Simulation summary

r2SCAN+rVV10 predicts that the reaction In-O + NH3 → In-NH2 + H-O of one molecule with one In-O bond in amorphous InGaZnO4 (at one 2.12 Å bond picked for a low transition state, with the attacked In bonded to 6 O, and the leaving O to 1 Zn and 2 In at angles of 116° and 138° to the bond, at the transition state) (remark: a learned potential made the glass; other bonds change too) has a net Bader charge of the indium atom under attack of 1.92 e, a Bader charge q(O) of the leaving atom of -1.31 e, a Bader charge of the nitrogen from the molecule of -1.39 e and a Bader charge on the transferred H atom of 0.60 e.